With optB88-vdW//r2SCAN+rVV10, we obtain for the reaction O-[C3H9Si]* + LaCp3 → O-La(C5H5)2* + [C3H9Si]C5H5 (LaCp3 = tris(cyclopentadienyl)lanthanum) at a full inhibitor layer of (dimethylamino)trimethylsilane (bound by SiMe3(NMe2) + H* → SiC3H9* + C2H7N; 2.5 per nm²) on a-HfO2 slab with 6.7 surface OH per nm² (cell footprint 1.19 nm²) (remark: not checked against measurements; one patch of a glass that a learned potential made) an energy of the transition state with respect to the separated reactants of 1.66 eV, a ΔE‡ (from the adsorbed state) of 3.03 eV, a reaction energy from the separated reactants to the adsorbed products of 0.09 eV and a reaction energy between isolated reactants and isolated products of 0.30 eV.